Q: What does r2SCAN+D3(BJ) give for the lithium cadmium titanium oxide Li2CdTiO4 in I-4, No. 82?
A: The computed band gap is 3.64 eV.

Task: estimate the LAK result for Nb3MoRu2 in Cmmm.
Answer: computed band gap 0.00 eV